When a (101) thin film of Ru2EuAs2 (about 8 Å thick, with Sb for the outermost As) is calculated with DFT (PBEsol), the net spin moment is 1.37 μB/atom.
When an AgLa2P2O(110) slab in C2/m (12.1 Å film) is calculated with DFT-LDA (remark: doubtful: it includes the strain energy of another functional's geometry), the surface energy σ is 1.27 J/m².
When Ba6SiGeO2 in I-42m is calculated with MACE-MPA-0 (machine-learned potential), the maximum phonon frequency at Γ (simulation cell) is 270.0 cm-1.
When CdZn3Pt4La3 in Cm is calculated with r2SCAN meta-GGA, the atomic volume is 21.1 Å3/atom.
When a neutral Sn-on-S antisite (next to 3 Pt) in Sn4PtS2Se8 in P3m1 (45-atom cell, from the pure elements) is calculated with r²SCAN+rVV10, the E_form is 0.63 eV.
When a neutral vacant oxygen site (3-fold site) in Bi3Ca5O12 in P-62m (40-atom cell, from the pure elements) is calculated with MACE-MPA-0 (machine-learned potential), the E_form is 2.14 eV.
When a (0001) film of TaRu3 (about 9 Å thick, with Co for the outermost Ru) is calculated with HSE06 hybrid DFT (remark: doubtful: the cells may be in different spin or electronic states, so their differences needn't come from the stated change), the work function φ is 4.17 eV.
We ran SevenNet-0 (machine-learned potential) on a WNb2Si2(100) slab in P4/mbm (9.8 Å film) and found that its surface energy σ is 2.42 J/m².
We ran r2SCAN meta-GGA on neutral zirconium on the scandium site (site 1 of 2) in Cu5ZrSc4 in P4/mmm (40-atom cell) and found that its average outward displacement of the defect's nearest neighbors is 0.016 Å and its largest displacement of a host atom is 0.276 Å.
We ran HSE06 hybrid DFT on an arsenic dopant on a bismuth site in In2PBi in I-42d (1 in 8) (remark: doubtful: it includes the strain energy of another functional's geometry) and found that its substitution energy is -0.50 eV.
We ran HISS on the (100) surface of SrRh2Sn2 in I4/mmm (6.6 Å film) (remark: doubtful: it includes the strain energy of another functional's geometry) and found that its surface energy σ is 1.22 J/m².
We ran r2SCAN meta-GGA on a rutile VO2(101) slab in P42/mnm (4.8 Å film) and found that its density of states N(E) averaged over approximately EF ± 0.2 eV is 0.222 states/eV per atom, its spin polarization near the Fermi level is 100 % and its largest on-site spin moment is 0.898 μB.